formula; case; method; remark; result
amorphous SiO₂ with 4.1 OH/nm²; "dicarbonyl(cyclopentadienyl)cobalt adsorbed on a full inhibitor layer of (dimethylamino)trimethylsilane (bound by SiMe3(NMe2) + H* → SiC3H9* + C2H7N; 2.8 per nm²), less one molecule per cell,, 1.45 nm² cell, gas at 10 Pa"; transition-state theory on ωB97M-V//r²SCAN+rVV10; "not checked against measurements; one patch of a glass that a learned potential made; the slab has a lower form; with estimated vibrations"; log10(equilibrium coverage) of the molecularly adsorbed species at 250 °C, as a fraction of sites and with reactions neglected -7.4
Cu(111) (clean surface); "reaction [C5H7N2]* + Ru(tmm)(CO)3 → [C5H7N2]Ru(tmm)(CO)2* + CO (Ru(tmm)(CO)3 = tricarbonyl(trimethylenemethane)ruthenium) at a full inhibitor layer of 1,3-dimethylimidazol-2-ylidene (bound by IMe → C5H7N2* + ½ H2; 3.4 per nm²), 1.48 nm² cell, gas at 10 Pa"; transition-state theory on optB88-vdW//r²SCAN+rVV10; "not checked against measurements; from a constrained structure, not a true saddle; with estimated vibrations"; log k (base 10, k in s⁻¹) for the surface reaction from the adsorbed state at 250 °C -26.8
amorphous Si₃N₄ surface with 4.3 NH₂ nm⁻² and 4.3 NH nm⁻²; "tricarbonyl(trimethylenemethane)ruthenium adsorbed on a full inhibitor layer of 1,2-ethanedithiol (bound by ethanedithiol + NH2* → C2H5S2* + NH3; 3.4 per nm²), less one molecule per cell,, 1.16 nm² cell, gas at 10 Pa"; transition-state theory on optB88-vdW//r²SCAN+rVV10; "not checked against measurements; one patch of a glass that a learned potential made; the reference layer relaxed to a lower form; the slab has a lower form; with estimated vibrations"; log10(equilibrium coverage) of the molecularly adsorbed species at 250 °C, as a fraction of sites and with reactions neglected -5.1
bare TiN(100); "reaction TiBr4 → TiBr3* + Br* at a full inhibitor layer of butanethiol (bound by BuSH → C4H9S* + ½ H2; 5.6 per nm²), less one molecule per cell,, 1.78 nm² cell, gas at 10 Pa"; transition-state theory on rev-vdW-DF2//r²SCAN+rVV10; "not checked against measurements; an unconfirmed saddle; other bonds change too; the inhibitors move aside, over an unknown barrier; the product can fall back, so it assumes a further step that takes 1 s; the reference layer relaxed to a lower form; with estimated vibrations"; "log10 of the site-normalised net rate (s⁻¹) at 250 °C, parallel reactions not considered -11.5; log10 of the site-normalised net rate (s⁻¹) at 400 °C, parallel reactions not considered -11.8; log10 of the site-normalised net rate (s⁻¹) at 550 °C, parallel reactions not considered -12.0"
Ru(0001) (clean surface); "reaction [C4H9S]* + Si(OH)(OtBu)3 → OH* + [C4H9S]Si(OtBu)3 (Si(OH)(OtBu)3 = tris(tert-butoxy)(hydroxy)silane) at a full inhibitor layer of butanethiol (bound by BuSH → C4H9S* + ½ H2; 5.7 per nm²), 1.57 nm² cell"; r²SCAN+rVV10; "not checked against measurements; a surface atom is drawn up, over an unknown barrier; an inhibitor lifts off the surface, over an unknown barrier; from a constrained structure, not a true saddle; its electronic state is in doubt"; "apparent activation energy relative to the separated reactants 7.67 eV; surface reaction barrier starting from the adsorbed state 8.42 eV"
hydroxylated monoclinic HfO2(-111), with 2.3 terminal OH and 2.3 bridging OH per nm²; "reaction O-[C3H9Si]* + HfCl4 → O-HfCl3* + [C3H9Si]Cl at a full inhibitor layer of (dimethylamino)trimethylsilane (bound by SiMe3(NMe2) + H* → SiC3H9* + C2H7N; 3.1 per nm²), 1.31 nm² cell"; optB88-vdW//r²SCAN+rVV10; not checked against measurements; net reaction energy with reactants and products at infinite separation -0.49 eV
(2×1)-O/W(110) with 1/2 ML of O at 3-fold sites; "MoCl5 adsorbed on a full inhibitor layer of aniline (bound by aniline → C6H6N* + ½ H2; 3.5 per nm²), 1.70 nm² cell"; optB88-vdW//r²SCAN+rVV10; "not checked against measurements; the adsorbed precursor is ionized, so this holds only at about one per cell"; non-dissociative adsorption energy (negative if bound) -0.98 eV
wurtzite-type CoO(0001) surface with a bridging OH coverage of 5.7 nm⁻² (model of the native oxide of Co); "reaction [C2H5O]* + Ru(tmm)(CO)3 → [C2H5O]Ru(tmm)(CO)2* + CO (Ru(tmm)(CO)3 = tricarbonyl(trimethylenemethane)ruthenium) at a full inhibitor layer of ethanol (bound by EtOH + OH* → C2H5O* + H2O; 5.7 per nm²), 1.40 nm² cell"; HSE06-D3(BJ)//r²SCAN+rVV10; "not checked against measurements; from a constrained structure, not a true saddle"; "apparent activation energy relative to the separated reactants 4.67 eV; surface reaction barrier starting from the adsorbed state 5.04 eV"